First-principles data

crystal	symmetry	functional	modulus of rigidity (G) [GPa]	E-modulus [GPa]
Gd2CaO4	Pnma, #62	r²SCAN	56	141
Rh2HgS4	Fd-3m, #227	r²SCAN	38	102
Al2Hf4CN	P-3m1, #164	r²SCAN	113	273
InLuO3	P63cm, #185	r2SCAN+rVV10	65	173
TlSc3B	Pm-3m, #221	PBEsol	58	141
ScZr4N5	I4/m	r²SCAN	167	411
perovskite yttrium chromite	-	r²SCAN	106	271
AlCdAsSe	R3m, #160	r²SCAN	28	74
RhErP	I41md, #109	r²SCAN	46	125
ZnLa2O4	Pnma, #62	r2SCAN+D4	39	102
TmHg	Pm-3m	r²SCAN	33	87
Ba2O5S	P21/c, #14	r²SCAN	20	52
Pt2Ge3	Pnma, #62	r²SCAN	64	166
Ca3Ni3As4O16	P21/c, #14	r2SCAN+U	35	89
PrLuO3	Pnma	r²SCAN	76	196
ZrIrBe	Pmma	r²SCAN	104	265